{"formula": "monoclinic CuO7Sc4", "sg": "C2/m, no. 12", "xc": "MACE-MPA-0 (machine-learned potential)", "min. optical phonon freq. at Γ (imag. as negative) [cm⁻¹]": 20.48}
{"formula": "cubic CoRhTiZn", "sg": "F-43m, no. 216", "xc": "HSE06", "min. optical phonon freq. at Γ (imag. as negative) [cm⁻¹]": 229.4}
{"formula": "tetragonal CsHg2P", "sg": "I4_1/amd, no. 141", "xc": "MACE-MPA-0 (machine-learned potential)", "remark": "doubtful: it relaxed to a cell whose proportions differ from the given one's by over 8%", "min. optical phonon freq. at Γ (imag. as negative) [cm⁻¹]": -129.0}
{"formula": "monoclinic Ge", "sg": "C2/m, no. 12", "xc": "PBEsol", "min. optical phonon freq. at Γ (imag. as negative) [cm⁻¹]": 42.06}
{"formula": "tetragonal Al2Mo", "sg": "I4/mmm, no. 139", "xc": "HSE06", "min. optical phonon freq. at Γ (imag. as negative) [cm⁻¹]": 233.2}
{"formula": "orthorhombic CaInLaSn", "sg": "Amm2, no. 38", "xc": "PET-MAD-S 1.6 (machine-learned potential)", "min. optical phonon freq. at Γ (imag. as negative) [cm⁻¹]": 57.64}
{"formula": "trigonal Ag2N2Ti", "sg": "P-3m1, no. 164", "xc": "SevenNet-0 (machine-learned potential)", "min. optical phonon freq. at Γ (imag. as negative) [cm⁻¹]": -46.40}
{"formula": "La6Pt2Au", "sg": "P-31m", "xc": "PET-OMat-S (machine-learned potential)", "min. optical phonon freq. at Γ (imag. as negative) [cm⁻¹]": 31.39}
{"formula": "monoclinic C14H8S6", "sg": "P2_1/c, no. 14", "case": "P = 2 GPa", "xc": "r²SCAN+D3(BJ)", "min. optical phonon freq. at Γ (imag. as negative) [cm⁻¹]": 19.42}
{"formula": "tetragonal Al3Co3Nb2", "sg": "P4mm, no. 99", "xc": "MACE-MPA-0 (machine-learned potential)", "min. optical phonon freq. at Γ (imag. as negative) [cm⁻¹]": 134.4}
{"formula": "K2CaPbCl6", "sg": "Fm-3m", "xc": "MACE-MPA-0 (machine-learned potential)", "min. optical phonon freq. at Γ (imag. as negative) [cm⁻¹]": -63.02}
{"formula": "orthorhombic C6H3I3", "sg": "P2_12_12_1, no. 19", "case": "P = 3 GPa", "xc": "PET-MAD-S 1.6+D3(BJ) (machine-learned potential)", "min. optical phonon freq. at Γ (imag. as negative) [cm⁻¹]": 32.89}
{"formula": "rhombohedral CsS2Sc", "sg": "R-3m, no. 166", "xc": "PBEsol", "min. optical phonon freq. at Γ (imag. as negative) [cm⁻¹]": 73.22}
{"formula": "BaB2O4", "sg": "R3c", "case": "+2% uniaxial strain along [0001]", "xc": "r²SCAN", "min. optical phonon freq. at Γ (imag. as negative) [cm⁻¹]": 48.43, "mean electronic dielectric constant ε_∞": 2.665, "isotropically averaged refractive index n(λ → ∞)": 1.632, "birefringence Δn (n_e − n_o)": -0.118, "experimental value": "unstrained BaB2O4 (R3c): refractive index 1.67 (single crystal); unstrained BaB2O4 (β, R3c): size of the birefringence 0.12 (single crystal, at 532 nm)"}
{"formula": "tetragonal Bi3FeLa2Rh4", "sg": "P-4m2, no. 115", "xc": "PBEsol", "remark": "not the ground state", "min. optical phonon freq. at Γ (imag. as negative) [cm⁻¹]": 42.60}
{"formula": "rhombohedral Ge2Si7Sn5", "sg": "R3m, no. 160", "xc": "PET-OMat-S (machine-learned potential)", "min. optical phonon freq. at Γ (imag. as negative) [cm⁻¹]": 32.30}